Within PBEsol, intermetallic Ta4Mo3Ir (space group No. 47) ((001)-plane biaxial strain: +0.8%) is found to have a volume of 16 Å³ per atom.

K2NiF4-type La2NiO4 was studied in PBEsol+DMFT, where its largest lasting moment of a d shell in the paramagnet equals 1.824 μB and its largest instantaneous moment of a d shell equals 1.879 μB.

intermetallic AuPb (space group No. 194) was studied in HSE06, where its energy of formation equals -0.1 eV per atom.

rubidium cobalt hydride (Rb3CoH6) (space group No. 225) was studied in N12 (remark: without LO-TO splitting), where its top optical phonon equals 1770 cm⁻¹.

Within PBEsol, intermetallic Co4Ni3Cu (space group No. 10) (under uniaxial strain of -2% in the [010] direction) is found to have a lattice constant a of 4.322 Å, a lattice constant b of 2.391 Å, a lattice constant c of 8.153 Å, a density of 9.495 g/cm³, a mean distance to the nearest neighbour of 2.391 Å and a shortest distance from Ni to its first shell of neighbours of 2.391 Å.

Within PBEsol, ordered Zr0.75Ti0.25O2 (space group No. 121) ((001)-plane biaxial strain: -0.8%) is found to have a hole mass (harmonic mean over directions) of 1.539 m_e, an energy relative to the unstrained cell of 2.432 meV/atom and a mean in-plane stress, positive in tension of -4.117 GPa.

Within HSE06, lutetium bismuth oxide (LuBiO4) (space group No. 14) (under uniaxial strain of +0.5% in the [001] direction) is found to have a volume of 13 Å³ per atom.

Within PBEsol, intermetallic Nb4Co (space group No. 72) (fixed Zr4Co cell) is found to have a density of states within about 0.2 eV of the Fermi level of 1.380 states/eV per atom.